Computed values

With spin-polarized r2SCAN+rVV10 on geometries relaxed without spin, we obtain for an orthorhombic (Pca2_1) HfO2(001) ferroelectric capacitor with Ti-terminated TiC(111) electrodes at zero bias (t_FE = 8 cation layers, B1-TiC strained to the FE lattice, abrupt monodomain model, P vs. cubic fluorite) (remark: the same calculation in r2SCAN+rVV10 missed its lab check; includes any change in the interface's bonding) an n-type SBH difference between polarization states (away from minus toward the electrode) of 0.58 eV. With r2SCAN+rVV10, we obtain for the band of the antisymmetric deformation of CH3 bonded to Si (mixed with the antisymmetric deformation of CH3 bonded to N; 7 modes per cell) at the reacting site after the step SiMe3(NMe2) → SiMe3* + NMe2* on InAs(110), clean surface (supercell cross-section 1.6 nm²) (remark: the product may have lower forms) a portion of the band attributable to the stated motion of 79 %. Calculations on a Cl atom (in ClH2Si; bonded to Si) of the adsorbed product of the step SiH2Cl2 → SiH2Cl* + Cl* on bare (100)-oriented copper surface (adsorbate coverage of 0.99 per nm²) with PBEsol ΔSCF on r2SCAN+rVV10 geometries (remark: not checked against measurements; the product may have lower forms) yield a BE(Cl 2p3/2) + Φ(adsorbate-free surface) − BE(Cl 2p3/2, Cl bonded to Si in SiH2Cl2 gas) of -2.79 eV. With harmonic transition-state theory on optB88-vdW//rev-vdW-DF2, we obtain for the reaction Al(EtCp)* → Al* + (EtCp)* on Al-terminated NiAl(100) (remark: the same calculation in rev-vdW-DF2 missed its lab check on barriers; the barrier may be far too high, as the path may not begin at the reactant's lowest pose) a log10 of the reverse rate coefficient in s⁻¹ per surface site at 300 °C, for unit coverages of the reacting species of -0.5 and a common logarithm of the reaction probability per molecule striking the surface from the gas at 300 °C of 0.0. With r2SCAN ΔSCF on HSE06 geometries, we obtain for an O atom (bonded to 2 Si at 1.55 to 1.68 Å with an angle of 146°; 2.4 Å from the defect's centre; 6.4 Å into the amorphous SiO2 from the other interface) at an O vacancy (charge +2; 5.9 Å into the amorphous SiO2 from the interface) in a stack of amorphous Al2O3 on amorphous SiO2 (remark: atoms' shifts narrowly missed their lab check; one small model of the interface; a final state kept from drawing electrons into an empty level; includes this model's interface dipole) an O 1s binding energy shift relative to the average inside the defect-free amorphous Al2O3 of 3.95 eV. Calculations on an O atom (bonded to 1 In and 2 Ga; 3.09 Å from the defect) at an O vacancy (charge 0; the missing O was bonded to 1 In, 1 Ga and 1 Zn; nearest metals Ga at 1.6 Å, Zn at 1.6 Å, In at 1.9 Å, Ga at 3.5 Å and Ga at 3.6 Å) in amorphous InGaZnO4 (cooled at 3 K/ps) with r2SCAN (remark: not checked against measurements; a learned potential made the glass; with the core hole its sign may differ) yield an initial-state contribution to the O 1s binding energy shift from the average over O atoms in the defect-free film of 0.28 eV and an initial-state chemical shift of the O 1s XPS binding energy from the same atom's defect-free value of -0.18 eV. Calculations on Al-vacancy defect near the interface between Al2O3 and Al0.25Ga0.75N(0001) (3.4 Å deep in Al0.25Ga0.75N from interface 1, the Ga-polar (0001) face of Al0.25Ga0.75N in contact with Al2O3, 4-fold N coordinated) with HSE06 (remark: one site in one model; the defect moves or rebonds away from this site) yield a total spin magnetic moment (q = +4) of 1 μB, a d_min(N–N) across the vacancy, q = +4 of 1.26 Å and a Hirshfeld spin population of the most spin-polarized atom, N, charge state +4 of 0.65 μB. Calculations on the reaction Si-N + HCl → Si-Cl + H-N of one molecule with one Si-N bond in amorphous Si4O5N2 network (product state for one 1.62 Å Si–N bond chosen for a low-energy transition state, attacked Si bonded to 4 N, leaving N bonded to 2 Si with a bond angle of 142°) with r2SCAN+rVV10 (remark: a learned potential made the glass; the attacked bond doesn't fully break) yield a QTAIM charge of the attacked Si center of 3.07 e, a Bader charge on the leaving N atom of -1.96 e, a Bader charge q of the Cl from the incoming molecule of -0.75 e and a net Bader charge on the transferring H of 0.44 e. With r2SCAN+rVV10, we obtain for the Mn interstitial (Mn_i) in 2H-molybdenum(IV) selenide (remark: this charge state isn't settled) a Bader charge of the Mn atom in charge state 0 of 1.06 e. Calculations on the band of the O-H stretch of OH bonded to Si (one mode per cell) at the reacting site before the step O-SiMe3* + SiH(NMe2)3 → O-SiH(NMe2)2* + SiMe3(NMe2) (earlier: SiMe3(NMe2) binds at O-H and loses NMe2 as HNMe2) on (101) surface of α-cristobalite SiO2 with 4.9 Q³ silanols/nm² (supercell cross-section 1.6 nm²) with PBEsol (remark: such values missed their lab check in r2SCAN+rVV10) yield a ν̃_harm of 3652 cm^-1. Calculations on elemental ruthenium in Fm-3m (pulled along [111] under a steady isostatic pressure of 8 GPa, otherwise free to deform, stress and strain zeroed after pressurization) with r2SCAN (remark: past the first instability in r2SCAN) yield a tensile Cauchy stress σ at a strain of 20% of 58.8 GPa, a tensile Cauchy stress σ at a strain of 22.5% of 58.1 GPa and a tensile Cauchy stress σ at a strain of 25% of 56.6 GPa. With transition-state theory on HSE06-D3(BJ)//r2SCAN+rVV10, we obtain for the etch step SF6(g) → 2 F (each on 1 Si) + SF4 (near the surface, with no covalent bond to it), with the surface's Si-Si parted (SF6 breaking its S-F bond) on clean Si(111) (2×2) surface with adatoms and rest atoms (1.54 nm^2 surface supercell) (remark: not checked against measurements) a log10 r (r in s⁻¹ per free site) from the gas phase at 1 Torr, 25 °C of -8.1, a log10 r (r in s⁻¹ per free site) from the gas phase at 1 Torr, 250 °C of -3.0, a log10 r (r in s⁻¹ per free site) from the gas phase at 1 Torr, 600 °C of 0.0, a log10 of the first-order rate constant in s⁻¹ for reaction of the adsorbed reactant at 25 °C of -1.8, a log10 of the first-order rate constant in s⁻¹ for reaction of the adsorbed reactant at 250 °C of 4.8 and a log10 of the first-order rate constant in s⁻¹ for reaction of the adsorbed reactant at 600 °C of 8.4. With r2SCAN+rVV10, we obtain for an isolated Au atom adsorbed on the bare (10-10) facet of wurtzite ZnO (remark: this method missed its lab check on metal adatoms) an E_ad, free-atom reference (negative for exothermic adsorption) of -1.765 eV. Calculations on an O atom (bonded to 4 In; 2.74 Å from the defect) at an O vacancy with one H 3.5 Å away (charge -1; as H on metal; the missing O was bonded to 2 In and 1 Ga; the metals nearest to the vacant site are In at 1.7 Å, In at 1.8 Å, In at 2.1 Å, In at 3.0 Å and In at 3.6 Å) in a-In–Ga–Zn–O with cation ratio In:Ga:Zn = 4:1:1 with LAK on r2SCAN geometries (remark: such values missed their lab check; a learned potential made the glass; it may ionize in a larger cell; metals trap two of the electrons, and in HSE06 such forms are almost never as stable as charge +1) yield a C_Q (e²qQ/h) of ¹⁷O of 3.03 MHz. Calculations on the reaction Al(CH3CH(CH2)CH3)2(Me-amd)* → Al(CH3CH(CH2)CH3)(Me-amd)* + CH3CH(CH2)CH3* on Al/Cu-terminated θ-CuAl2(101) (Me-amd: N,N'-dimethylacetamidinate) with harmonic transition-state theory on rev-vdW-DF2 (remark: this method missed its lab check on barriers) yield a log10(k_f/s⁻¹) at 200 °C of 8.6, a log10(k_f/s⁻¹) at 300 °C of 9.3, a log10(k_f/s⁻¹) at 400 °C of 9.8, a log10 of the reverse rate coefficient in s⁻¹ per surface site at 300 °C, for unit coverages of the reacting species of 5.2 and a common logarithm of the reaction probability per molecule striking the surface from the gas at 300 °C of 0.0. Calculations on Al(N(CH3)2)3* → Al(N(CH3)2)2* + N(CH3)2* on Al-terminated Ni2Al3(10-11) with harmonic transition-state theory on RPBE//rev-vdW-DF2 yield a log10(k_f/s⁻¹) at 200 °C of 3.9, a log10(k_f/s⁻¹) at 300 °C of 5.5, a log10(k_f/s⁻¹) at 400 °C of 6.7, a log10 of the reverse rate coefficient in s⁻¹ per surface site at 300 °C, for unit coverages of the reacting species of 4.8 and a common logarithm of the reaction probability per molecule striking the surface from the gas at 300 °C of -0.6. With DD-PBE0 on HSE06 geometries, we obtain for Os at the Ga position (OsGa) in zinc-blende gallium monophosphide (charge 0, spin 1/2, about C3v symmetry, nucleus: P with 4 Ga at 2.36 Å, 5.88 Å from the atom with the most spin, mean of 3 alike) (remark: the isotropic part lacks core polarization) a ³¹P Fermi contact hyperfine constant of 46.7 MHz and an anisotropic part of the ³¹P hyperfine tensor, (A∥ − a_iso)/2 of 3.60 MHz. With r2SCAN, we obtain for a single extra Ni atom in B- and P-containing silicate glass (BPSG) with 3 B and 2 P per 14 Si (charge state q = 0, lowest-energy site per supercell, averaged over supercells) (remark: this method missed its lab check; the glass is a bond-switching model) a NN distance around Ni of 1.83 Å. Calculations on a free-standing 1.02 nm diameter [0001] nanowire of Ta2N in P-3m1 (30 atoms per repeat, as Ta20N10, 300 K, current along the wire) with RPBE on rescaled r2SCAN geometries (remark: not checked against measurements; functionals differ widely on its moments; another spin state competes) yield a ballistic conductance G_b of 3.05 G₀, a G_ballistic/A of 0.284 ×10¹⁵ S/m², a ballistic conductance per unit area normalised by its bulk value of 0.318, a σ/σ_bulk in the constant relaxation time approximation with τ = τ_bulk of 0.0588 and a ratio of majority-spin to total ballistic conductance of 41 %. Calculations on an ordered monolayer of the silanetriol C8H20O3Si (O-H* + R-Si(OH)3 → O-Si(OH)2R* + H2O, R = octyl) on hydroxylated rutile SnO2(110), with 4.7 terminal OH and 4.7 bridging OH per nm² (4.66 molecules per nm², 2 per cell) with rev-vdW-DF2 (remark: this kind of calculation missed its lab check; sensitive to the slab's thickness; such changes were mostly too negative; the silanes aren't cross-linked) yield a WF shift vs. uncoated substrate (flat-band vacuum-level step) of -0.05 eV. With ωB97M-V//ωB97X-D3(BJ), we obtain for the product complex of the gas-phase ligand exchange GaHF2 + BH3 → GaH2F + BH2F (singlet) (remark: not checked against measurements) a ΔH(298 K) relative to separated reactants of -150.0 kJ mol⁻¹. Calculations on Sn substituting for one Ti atom 0.6 Å beneath the Si/Ti-terminated (131) surface of C54 TiSi2 (cell edges a₀ < b₀ < c₀, Sn sits off the site in the optimized structure) with BEEF-vdW on rescaled rev-vdW-DF2 geometries (remark: the same calculation in rev-vdW-DF2 missed its lab check on pure metals) yield an energy to substitute tin for titanium, with solid α-tin and solid titanium as reservoirs of 2.38 eV and a solute segregation energy (zero at the corresponding site 4.6 Å deep, negative where this site is more stable) of -1.88 eV. With HSE06, we obtain for an O atom (bonded to 1 Ga at 1.97 Å, 2 Zn at 1.99 to 2.04 Å and 1 In at 2.36 Å; 2.9 Å from the defect's centre; 3.3 Å into the amorphous InGaZnO4 from the interface) at Cu on Ga's site with added H (charge -1; 3.7 Å into the amorphous InGaZnO4 from the interface) in a stack of amorphous SiO2 on amorphous InGaZnO4 (model 2) (remark: one small model of the interface; includes a wider rearrangement of the stack; a lower structure may be missing) an IAO atomic charge of oxygen in the electronic ground state of -1.06 e. Calculations on gaseous SiMe2(OMe) (name: methoxodimethylsilicon) with binary-encounter-Bethe (BEB) theory on G0W0 levels//ωB97X-D3(BJ) (remark: not checked against measurements) yield a peak position of the electron-impact ionization cross section of 72 eV.